Simulation summary

Within DFT-PBEsol, a perovskite (BaTiO3)_8 cell with Zn occupying 1 and Nb occupying 2 of the Ti positions (most stable configuration found, cell and ions fully relaxed, Cm symmetry) (remark: not checked against measurements) is found to have a lowest zone-center optical phonon (40-atom cell, no LO-TO splitting) of 86 cm-1 and a highest zone-center optical phonon (40-atom cell, no LO-TO splitting) of 788 cm-1.